Crystal, Symmetry, Theory, Result
Ca2Ni4GeP3, P-4m2, DFT (r2SCAN), mean atoms-in-molecules (AIM) charge on Ca 1.38 e; mean atoms-in-molecules (AIM) charge on Ni -0.11 e; mean atoms-in-molecules (AIM) charge on Ge 0.03 e; mean atoms-in-molecules (AIM) charge on P -0.78 e
C16H18NO3P, P-1, r2SCAN+rVV10, mean atoms-in-molecules (AIM) charge on C 0.06 e; mean atoms-in-molecules (AIM) charge on H 0.07 e; mean atoms-in-molecules (AIM) charge on P 3.80 e; mean atoms-in-molecules (AIM) charge on O -1.45 e; mean atoms-in-molecules (AIM) charge on N -1.64 e
C12H15FN2O4, C2, r2SCAN+rVV10, mean atoms-in-molecules (AIM) charge on C 0.47 e; mean atoms-in-molecules (AIM) charge on H 0.17 e; mean atoms-in-molecules (AIM) charge on O -1.21 e; mean atoms-in-molecules (AIM) charge on N -1.32 e; mean atoms-in-molecules (AIM) charge on F -0.68 e
C16H12N4O4Zn, C2/c, r2SCAN+rVV10, mean atoms-in-molecules (AIM) charge on Zn 1.32 e; mean atoms-in-molecules (AIM) charge on C 0.48 e; mean atoms-in-molecules (AIM) charge on O -1.26 e; mean atoms-in-molecules (AIM) charge on N -1.35 e; mean atoms-in-molecules (AIM) charge on H 0.13 e
TlInUCl6, P-31c, r2SCAN+U, mean atoms-in-molecules (AIM) charge on Tl 0.81 e; mean atoms-in-molecules (AIM) charge on In 0.83 e; mean atoms-in-molecules (AIM) charge on U 2.43 e; mean atoms-in-molecules (AIM) charge on Cl -0.68 e
La6CoRh2Pt, R3, DFT (r2SCAN), mean atoms-in-molecules (AIM) charge on La 1.11 e; mean atoms-in-molecules (AIM) charge on Co -1.51 e; mean atoms-in-molecules (AIM) charge on Rh -1.70 e; mean atoms-in-molecules (AIM) charge on Pt -1.75 e
Ca4Co2NiC5, C2/m, DFT (r2SCAN), mean atoms-in-molecules (AIM) charge on Ca 1.43 e; mean atoms-in-molecules (AIM) charge on Co -0.20 e; mean atoms-in-molecules (AIM) charge on Ni -0.14 e; mean atoms-in-molecules (AIM) charge on C -1.03 e
K2Tl2P2S6, C2/m, r2SCAN+rVV10, mean atoms-in-molecules (AIM) charge on K 0.83 e; mean atoms-in-molecules (AIM) charge on Tl 0.57 e; mean atoms-in-molecules (AIM) charge on P 1.36 e; mean atoms-in-molecules (AIM) charge on S -0.92 e
CoAl2O4, Fd-3m, r2SCAN+U, mean atoms-in-molecules (AIM) charge on Co 1.36 e; mean atoms-in-molecules (AIM) charge on Al 2.58 e; mean atoms-in-molecules (AIM) charge on O -1.63 e
L21 HoCu2In, -, DFT (r2SCAN), mean atoms-in-molecules (AIM) charge on Ho 1.46 e; mean atoms-in-molecules (AIM) charge on Cu -0.63 e; mean atoms-in-molecules (AIM) charge on In -0.21 e
NpB6, Pm-3m, DFT (r2SCAN), mean atoms-in-molecules (AIM) charge on Np 1.75 e; mean atoms-in-molecules (AIM) charge on B -0.29 e
ScRuCuZn, Pmmm, DFT (r2SCAN), mean atoms-in-molecules (AIM) charge on Sc 1.50 e; mean atoms-in-molecules (AIM) charge on Ru -0.95 e; mean atoms-in-molecules (AIM) charge on Cu -0.49 e; mean atoms-in-molecules (AIM) charge on Zn -0.06 e
alpha-Na2S2, P-62m, DFT (r2SCAN), mean atoms-in-molecules (AIM) charge on Na 0.86 e; mean atoms-in-molecules (AIM) charge on S -0.86 e
TaWO4, Cmmm, r2SCAN+U, mean atoms-in-molecules (AIM) charge on Ta 3.02 e; mean atoms-in-molecules (AIM) charge on W 2.13 e; mean atoms-in-molecules (AIM) charge on O -1.29 e
RhCu3Zn6, P2_1/m, DFT (r2SCAN), mean atoms-in-molecules (AIM) charge on Rh -0.64 e; mean atoms-in-molecules (AIM) charge on Cu -0.16 e; mean atoms-in-molecules (AIM) charge on Zn 0.19 e
HgAlSeBr, P3m1, r2SCAN+rVV10, mean atoms-in-molecules (AIM) charge on Hg 0.01 e; mean atoms-in-molecules (AIM) charge on Al 2.25 e; mean atoms-in-molecules (AIM) charge on Se -1.49 e; mean atoms-in-molecules (AIM) charge on Br -0.78 e
SrCeInBr6, P-31c, r2SCAN+U, mean atoms-in-molecules (AIM) charge on Sr 1.60 e; mean atoms-in-molecules (AIM) charge on Ce 2.00 e; mean atoms-in-molecules (AIM) charge on In 0.79 e; mean atoms-in-molecules (AIM) charge on Br -0.73 e
Ti6C2N, P4_2/mnm, DFT (r2SCAN), mean atoms-in-molecules (AIM) charge on Ti 1.15 e; mean atoms-in-molecules (AIM) charge on C -2.42 e; mean atoms-in-molecules (AIM) charge on N -2.06 e
inverse spinel MgIn2O4, Imma, DFT (r2SCAN), mean atoms-in-molecules (AIM) charge on Mg 1.76 e; mean atoms-in-molecules (AIM) charge on In 1.90 e; mean atoms-in-molecules (AIM) charge on O -1.39 e
Ta4Co4Si7, I4/mmm, DFT (r2SCAN), mean atoms-in-molecules (AIM) charge on Ta 1.07 e; mean atoms-in-molecules (AIM) charge on Co -0.73 e; mean atoms-in-molecules (AIM) charge on Si -0.20 e
HfZrNi, Ima2, DFT (r2SCAN), mean atoms-in-molecules (AIM) charge on Hf 0.65 e; mean atoms-in-molecules (AIM) charge on Zr 0.87 e; mean atoms-in-molecules (AIM) charge on Ni -1.51 e
Ba2GeIr3O12, R-3m, DFT (r2SCAN), mean atoms-in-molecules (AIM) charge on Ba 1.70 e; mean atoms-in-molecules (AIM) charge on Ge 2.60 e; mean atoms-in-molecules (AIM) charge on Ir 2.17 e; mean atoms-in-molecules (AIM) charge on O -1.04 e
Sc4TiPd5, P4/mmm, DFT (r2SCAN), mean atoms-in-molecules (AIM) charge on Sc 1.59 e; mean atoms-in-molecules (AIM) charge on Ti 1.40 e; mean atoms-in-molecules (AIM) charge on Pd -1.55 e
Zn11In, I4_1/amd, DFT (r2SCAN), mean atoms-in-molecules (AIM) charge on Zn -0.03 e; mean atoms-in-molecules (AIM) charge on In 0.35 e